Calculated properties

ωB97M-V//r²SCAN+rVV10 run on amorphous InGaZnO4 (6.9 OH/nm²), etch step *Zn + *OH + HF(g) + NH3(g) → *Zn-F + H2O(g) + NH3(g) (HF turning OH into H2O, with NH3 as the proton's relay, with its F going to Zn), 1.16 nm² surface cell (remark: not checked against measurements; a better way to the gas may need less; one patch of a glass that a learned potential made; the product is barely a minimum; the surface is metastable, as it has a lower form) finished: co-desorption energy of the two gaseous products = 1.84 eV
r²SCAN run on F occupying the oxygen site in amorphous 2:1:2 In-Ga-Zn oxide, O site, original bond lengths 1.97 Å (Zn), 2.04 Å (In), 2.09 Å (In) (remark: a learned potential made the glass; not checked against measurements; one site in one model) finished: Fermi level, counted upwards from the conduction band minimum, at which the ion takes two electrons and parts into a neutral O vacancy and a distant ion (charge +1) = 1.04 eV
PBE0-D3(BJ)//ωB97X-D3(BJ) run on gas-phase protolysis MoH2(EtCp)2 + HCOOH → MoH2(EtCp)(HCOO) + EtCpH, EtCpH: 1-ethylcyclopentadiene (remark: the same calculation in ωB97M-V missed its lab check on activation energies; the saddle lies below the separated products) finished: enthalpy of activation at 298 K (singlet pathway, from separated reactants) = 126.7 kJ/mol
rev-vdW-DF2 run on C monomer on monolayer MoTe2 (remark: the same calculation in r2SCAN+rVV10 missed its lab check on barriers; the adatom is metastable, as it's lower once it enters or rearranges the surface; it may sink or react before it hops; assumes that the spin changes freely along the path) finished: adatom migration barrier for hopping in the most favorable direction = 1.819 eV
PBE0-D3(BJ)//ωB97X-D3(BJ) run on protolytic elimination of CH4 from AlH(CH3O)(CH3) + CH3OH to form AlH(CH3O)2 in the gas phase (remark: the same calculation in ωB97M-V missed its lab check on activation energies) finished: enthalpy of activation at 298 K (singlet pathway, from separated reactants) = -21.1 kJ/mol
CCSD(T)//ωB97X-D3(BJ) run on non-attaching electron-impact ion-pair formation AlBr3(thf) → AlBr3⁻ + THF⁺ in the gas phase, thf: tetrahydrofuran (remark: not checked against measurements) finished: thermodynamic threshold (T = 0 K) = 9.48 eV
r²SCAN run on amorphous In-Ga-Zn oxide (In:Ga:Zn = 1:3:2), Zn atom (bonded to 4 O; 2.44 Å from the defect) at interstitial H (charge +1; as a hydroxyl; nearest metals Zn at 2.4 Å, In at 2.5 Å, Zn at 2.6 Å, Ga at 2.8 Å and Zn at 3.5 Å) (remark: such values missed their lab check; a learned potential made the glass) finished: ⁶⁷Zn quadrupolar coupling constant C_Q = 17.1 MHz, EFG tensor asymmetry = 0.55
optB88-vdW//rev-vdW-DF2 run on hydrogen adatom on Si-terminated IrSi(011) (lattice axes b < a < c) bearing 7.6 preadsorbed Si atoms per square nanometre, surface cell area 1.57 nm² (remark: the same calculation in rev-vdW-DF2 missed its lab check on clean surfaces) finished: formation energy E_f with respect to gaseous H2 = -0.53 eV, ΔΔE_ads vs. clean surface (positive = weaker binding) = -0.25 eV
GGA-PBEsol run on Si-site Mn at the commensurate tetragonal MoSi2(110)/TiN(111) heterointerface, Ti-terminated on the TiN side, 1 solute per 0.71 nm², 4:9 surface unit cell match, twist angle 0.1°, TiN strain 0.9% and 0.6% (remark: not checked against measurements; an idealized interface, with no sites tried inside the TiN) finished: E_seg at the most stable segregation site, relative to a substitutional site in bulk MoSi2 (negative if bound) = -0.68 eV
LAK with a full core hole on r²SCAN geometries run on amorphous multicomponent oxide with In, Ga and Zn cations in a mole ratio of 3:2:1, O atom (neighbours Ga at 2.00 Å (which has 5 O), In at 2.06 Å (6 O), In at 2.11 Å (6 O), In at 2.20 Å (6 O)), defect-free, melt-quenched sample 2, broadened by 1 eV, energy scale aligned to the experimental peak of ZnO (remark: such values missed their lab check; a learned potential made the glass) finished: rising-edge energy at 0.25 Mb in the O K-edge absorption spectrum = 532.26 eV, center of gravity of the O K-edge absorption from 528 to 548 eV = 538.65 eV, energy position of peak 1 of 2 in the O K-edge X-ray absorption near-edge structure = 534.0 eV, E_peak (O K-edge XAS, 2nd of 2 peaks) = 536.7 eV
ωB97M-V/SMD//B3LYP-D4 run on the aqueous cleavage of the Sc-N bond of ScF2(H2O)-NHSc(OH)2(H2O) (a cluster model of ScN) by water, 3 further explicit waters, in pure water, hydrolysis (remark: this method missed its lab check; the change with temperature is unreliable; the metal has fewer neighbors than in many solids, so may react far more easily than its film; the metal may hold too few waters; ωB97M-V's barriers on metals are below measured ones; forms with a further bridge, which can be much lower, were left out) finished: largest free energy barrier at 80 °C measured from the reactants or any preceding minimum = 44.8 kJ/mol, base-10 logarithm of the per-bond Eyring rate (s⁻¹) in neat water at 80 °C = 6.2, largest free energy barrier at 160 °C measured from the reactants or any preceding minimum = 44.6 kJ/mol, base-10 logarithm of the per-bond Eyring rate (s⁻¹) in neat water at 160 °C = 7.6
HSE06 ΔSCF on r²SCAN+rVV10 geometries run on amorphous Ta2O5 with a surface OH density of 4.7 nm⁻², N atom (in C4H14N2OZr; bonded to 2 C and Zr; accepting an H bond from O) of the adsorbed product of the step O-Zr(NMe2)3* + H2O → O-Zr(NMe2)2(OH)* + HNMe2 (earlier: Zr(NMe2)4 binds at O-H and loses NMe2 as HNMe2), adsorbate coverage of 0.79 per nm² (remark: not checked against measurements; one small patch, and a learned potential made the glass; the surface is metastable, as it has a lower form; one NMe2 had taken a further hydrogen beforehand, which the equation doesn't show; the product may have lower forms) finished: N 1s CLS (reference: N coordinated to 2 C and 1 Zr in a free Zr(NMe2)4 molecule) = 0.13 eV
optB88-vdW//rev-vdW-DF2 run on the reaction MoCl5(g) + H2(g) + NH3(g) → MoN(s) + 5 HCl(g) (remark: this method missed its lab check, putting depositions too far uphill) finished: reaction energy without zero-point or thermal corrections = 0.65 eV, free energy change of the reaction at 200 °C, 1 bar of each gas = -0.78 eV, free energy change of the reaction at 300 °C, 1 bar of each gas = -1.02 eV, free energy change of the reaction at 400 °C, 1 bar of each gas = -1.25 eV
LAK on r²SCAN geometries run on amorphous multicomponent oxide with In, Ga and Zn cations in a mole ratio of 1:4:1, O atom (bonded to 3 Ga; 3.91 Å from the defect) at interstitial H (charge +1; as a hydroxyl; nearest metals Ga at 2.4 Å, Ga at 2.4 Å, Zn at 2.4 Å, Ga at 2.8 Å and Zn at 3.1 Å) (remark: such values missed their lab check; a learned potential made the glass) finished: oxygen-17 quadrupolar coupling C_Q = 4.21 MHz
r²SCAN run on Cu2O (space group Pn-3m), Mg on Cu's site, net spin 0 μB at charge +1 and 1 μB at charge 0 (remark: it has rearranged away from the named sites; depends on the cell's size; such energies were too low in their lab check) finished: vertical photoluminescence energy for electron capture at charge +1 = 0.18 eV, vertical defect-to-conduction-band transition energy, initial charge 0 = 0.30 eV, Eem for hole capture at q = 0 (vertical, if radiative) = 0.49 eV, vertical photoionization energy for hole emission from charge state +1 = 0.61 eV
HSE run on ZrHfO4 (space group Pc, no. 7), carbon atom occupying an oxygen lattice site, before capture: O site, 2 Hf + 2 Zr at d̄ = 2.19 Å, after capturing an electron: O site, 2 Hf + 2 Zr at d̄ = 2.19 Å, M = 0 μB (q = +4), 1 μB (q = +3), metastable at q = +3 (remark: it has rearranged away from the named sites; from an extrapolated curve; such values missed their lab check) finished: lattice relaxation energy in charge state +3, starting from the relaxed structure of charge state +4 = 1.15 eV, S (q = +3, from the q = +4 geometry) = 45
GGA-PBEsol run on β-Si3N4(0001) with surface densities of 6.0 nm⁻² for NH2 and 6.0 nm⁻² for NH, band of the Si-N stretch of NH bonded to Hf and Si (one mode per cell) at the reacting site after the step N-Hf(NH2)(NEtMe)2* + NH3 → N-Hf(NH2)2(NEtMe)* + HNEtMe (earlier: Hf(NEtMe)4 binds at N-H and loses NEtMe as HNEtMe, then NH3 replaces the grafted group's NEtMe with NH2, releasing HNEtMe), cell area 1.5 nm² (remark: not checked against measurements; the product may have lower forms; rough, from few k-points) finished: total in-plane IR intensity per cell (both components added) = 69 km/mol
optB88-vdW//rev-vdW-DF2 run on CO adsorbed on Al/Ru-terminated RuAl(110) (remark: the same calculation in rev-vdW-DF2 missed its lab check) finished: adsorption energy (negative values indicate binding) = -2.20 eV, formation energy relative to CH4(g), H2O(g) and H2(g) = 0.43 eV
r²SCAN+rVV10 run on clean (110) surface of molybdenum, band of the wag of CH2 bonded to two Mo and N (mixed with the rock of CH3 bonded to N; one mode per cell) at the reacting site after the step NMe2* → MeN=CH2* + H* (earlier: NMe2 is adsorbed alone), cell area 1.1 nm² (remark: not checked against measurements; the product may have lower forms) finished: absolute IR intensity A per cell (E-field perpendicular to the surface) = 0.0 km/mol
r²SCAN molecular dynamics run on bare monoclinic HfO2(-111), one impact of a neutral 50 eV Xe atom, incident along the normal, aimed at a point 0.1 Å from the highest Hf atom, on a line that passes 1.69 Å from O at the top and 0.10 Å from Hf 0.9 Å below the top, slab at 0 K, depths below the host's highest atom, negative above it (remark: one trajectory, not a mean) finished: instantaneous penetration depth of the projectile at 45.4 fs = -0.56 Å, instantaneous penetration depth of the projectile at 81.2 fs = -1.13 Å, instantaneous penetration depth of the projectile at 110.9 fs = -1.76 Å, instantaneous penetration depth of the projectile at 139.2 fs = -2.38 Å, instantaneous penetration depth of the projectile at 167.8 fs = -3.00 Å
TASK run on orthorhombic Nb3B4 (space group Immm, no. 71) (remark: not checked against measurements) finished: total Fermi surface area, summed over both spins = 28.9 Å⁻², average Fermi velocity = 7.70 ×10⁵ m/s, Fermi-level DOS per atom = 0.260 states/(eV atom)
harmonic transition-state theory on RPBE//rev-vdW-DF2 run on reaction SiH3CH3* → CH3* + SiH3* on Ru/Si-terminated CsCl-type RuSi(110) precovered with 2.1 tmm per nm², 0.97 nm² cell, tmm: trimethylenemethane (remark: the surface itself rearranges) finished: log10 of the site-normalized backward rate constant in s⁻¹ at unit coverages, 300 °C = -3.7, log10 of the probability of reaction per impinging gas molecule at 300 °C, provided the layer does not block it = -18.8
r²SCAN-D4/SMD//B3LYP-D4 with 12 explicit outer waters run on the aqueous equilibrium [Mn(C2H4NO2)(H2O)4]⁺ + C2H4NO2⁻ ⇌ [Mn(C2H4NO2)2(H2O)2] + 2 H2O, ligand, in any protonation state: glycinate (remark: the same calculation in ωB97M-V/SMD missed its lab check; the method's mean absolute error on like measurements is 2.9 log units) finished: log10 of the association constant at 25 °C = 1.3
rev-vdW-DF2 run on CH3-precovered (8.6 nm⁻²), Al-terminated Al3Ti(110) with adsorbed AlCl3, surface cell area 1.4 nm² (remark: the surface itself rearranges; the layer rearranges into a lower form than its reference; an adsorbed state may be short-lived; the layer has a lower arrangement that the search missed; the layer is metastable) finished: largest Al-Cl bond length inside the adsorbate = 2.14 Å
PBE0-D3(BJ)/SMD//B3LYP-D4 run on the aqueous cleavage of the Si-H bond of SiF3-H by HF2⁻ with NH4⁺, 3 further explicit waters, etchant at 1 mol/L, its parts already together, associative path (remark: this method missed its lab check; no saddle was found, so a constrained structure stands in for it) finished: G(TS1) − G(separated reactants) for Si–O bond formation with H transfer at 25 °C = 33.8 kJ/mol
LAK on r²SCAN geometries run on amorphous In-Zn oxide (In:Zn = 1:5), O atom (bonded to 1 In and 3 Zn; 3.38 Å from the defect) at interstitial H (charge +1; as a hydroxyl; nearest metals Zn at 2.4 Å, Zn at 2.4 Å, Zn at 2.5 Å, In at 2.7 Å and Zn at 2.7 Å) (remark: such values missed their lab check; a learned potential made the glass) finished: oxygen-17 quadrupolar coupling C_Q = -2.56 MHz
HSE06-D3(BJ)//r²SCAN+rVV10 run on bare Si(111), with adatoms and rest atoms (2×2), etch step CF3I(g) → CF3 (on 1 Si) + I (on 1 Si) (CF3I breaking its C-I bond), 1.54 nm² cell (remark: not checked against measurements) finished: adsorption energy of the reactant in the initial state, negative when bound = -0.57 eV, energy of the product relative to the separated reactants = -3.40 eV
HSE06 on r²SCAN+rVV10 geometries run on Mg/Si co-substituted GaN in the layered hexagonal phase, kept flat, with cation-site fractions of 8.33% and 8.33%, respectively, epitaxial constraint: wurtzite-phase (0001), biaxial strain -2%, single quasirandom configuration, Ga40Mg4Si4N48 (remark: not checked against measurements) finished: energy difference from the wurtzite film, E − E_film(wurtzite) = 646.3 meV per formula unit
HSE06 ΔSCF on r²SCAN+rVV10 geometries run on hydroxylated m-ZrO2(001) slab with 7.5 bridge-bonded OH per nm² of surface, N atom (in C8H24N4Ta; bonded to 2 C and Ta, and to Zr of the surface; one of 2 alike) of the adsorbed product of the step O-H* + Ta(NMe2)5 → O-Ta(NMe2)4* + HNMe2, adsorbate coverage of 0.93 per nm² (remark: its lab check passed, but had no case like this; the product may have lower forms) finished: N 1s core ionization energy (relative to the vacuum level of the surface with no adsorbate, calibrated using one experimental peak) = 402.72 eV
HSE06 on r²SCAN+rVV10 geometries run on Y_Zn at the 180° domain wall parallel to (21-30) in hexagonal wurtzite ZnO, IDB* model, kink interval 2½ cells, step mechanism: kink motion, charge: +1, wall area per defect: 89 Å² (remark: not checked against measurements) finished: domain-wall propagation barrier in the absence of the defect, at equal wall area = 0.486 eV
LAK on r²SCAN geometries run on amorphous In-Ga-Zn oxide (In:Ga:Zn = 1:1:4), O atom (bonded to 1 In and 3 Zn; 3.17 Å from the defect) at an O vacancy holding one H (charge -1; as H on metal; the missing O was bonded to 1 In and 2 Zn; nearest metals Zn at 1.6 Å, Zn at 1.8 Å, In at 1.8 Å, Zn at 2.8 Å and In at 2.9 Å) (remark: such values missed their lab check; a learned potential made the glass; metals trap two of the electrons, and in HSE06 such forms are almost never as stable as charge +1) finished: oxygen-17 quadrupolar coupling C_Q = -1.55 MHz
transition-state theory with Eckart tunneling on ωB97M-V//ωB97X-D3(BJ) run on the gas-phase protolysis Hf(N(CH3)2)3Cp + HCOOH → Hf(N(CH3)2)3(HCOO) + CpH (remark: this method missed its lab check on rates; part of the path wasn't followed, so the barrier may be higher) finished: common logarithm of the limiting high-pressure reaction probability per collision at 100 °C = -13.2, common logarithm of the limiting high-pressure reaction probability per collision at 200 °C = -11.8, common logarithm of the limiting high-pressure reaction probability per collision at 300 °C = -10.8, common logarithm of the limiting high-pressure reaction probability per collision at 400 °C = -10.1